Simulation summary

Q: What does HISS give for a two-dimensional structure of hexagonal tungsten(IV) telluride (P-6m2) (1 ML)?
A: The valence band maximum below the vacuum level is 5.05 eV.